InGaAlSb₃ in P3m1, (112̄0) slab, 8.9-Å-thick slab by revTPSS → ionization potential 4.70 eV